DFT results

Within r²SCAN+rVV10, the reaction MoCl5 → MoCl4* + Cl* at a full inhibitor layer of (dimethylamino)trimethylsilane (bound by SiMe3(NMe2) + F* → C2H6N* + SiC3H9F; 2.5 per nm²) on amorphous HfO2 surface with 6.7 F atoms per nm² (1.19 nm² periodic slab model) (remark: not checked against measurements; a surface atom is drawn up, over an unknown barrier; one patch of a glass that a learned potential made; the slab has a lower form) is found to have a final-state energy with products adsorbed, relative to reactants at infinite separation of -1.47 eV.